## trigonal B8N7P (space group #156)
GFN1-xTB (tight binding) results
mixing energy relative to BN and BP in the P63mc structure: 262.4 meV per atom